First-principles data

- CsRb3Mn2Sb4 in Amm2: MACE-MPA-0 (machine-learned potential) bulk modulus 17 GPa
- Hg₂PdZr in P4/mmm: PET-OMat-S (machine-learned potential) bulk modulus 103 GPa
- CrV₃C₄ in P4/mmm: r²SCAN bulk modulus 326 GPa
- GaPt₂Sc in Cmcm: GGA-PBEsol bulk modulus 164 GPa
- NaCl-type neptunium monobismuthide: MACE-MPA-0 (machine-learned potential) (remark: doubtful: the cell is unstable against strain in DFT) bulk modulus 51 GPa
- AgZn₇Pt in Fmm2: r²SCAN bulk modulus 115 GPa
- VGaCo₃Se₈ in R3m: PET-OMat-S (machine-learned potential) bulk modulus 61 GPa
- Fe5Pt4Co in P4/mmm: r²SCAN bulk modulus 214 GPa
- ZrAl6 in Fm-3m: HSE bulk modulus 91 GPa
- BiCuCa in P6₃mc: GGA-PBEsol bulk modulus 54 GPa
- GaCu₂PdSc₄ in R-3m: PET-OMAD-S (machine-learned potential) bulk modulus 94 GPa
- La₂NAs in P4/mmm: MACE-MPA-0 (machine-learned potential) bulk modulus 76 GPa